First-principles data

Sr3ZrTi2O9 (Cmmm, No. 65), 6 GPa / GW (G0W0 from HSE06) / calculated minimum direct band gap: 4.623 eV
Ta2VO6 (P42/mnm, No. 136), +2% isotropic strain within the (100) plane / r2SCAN+SOC (remark: not the ground state) / highest spin magnetic moment among all atomic sites: 2.471 μB / maximum on-site orbital magnetic moment (absolute value): 0.040 μB